Computed values

According to r²SCAN, AcMnSi [P63/mmc] has a crystal density of 6.77 g/cc, an E_compound − E_competing phases of 74 meV per atom, a cohesion energy of 4.26 eV per atom and a total DOS at the Fermi energy of 0.61 per eV per atom.